First-principles data

According to PBEsol, Si: the Si(001) surface with 3 Cl, 1 P and 1 Si added, structure 96d2e9 has a ΔE vs. initial structure of 0.38 eV. At the PBEsol level, WSe2: monolayer WSe2 with 3 Si added and 2 Se removed, structure e87c59 shows a ΔE vs. initial structure of -1.02 eV.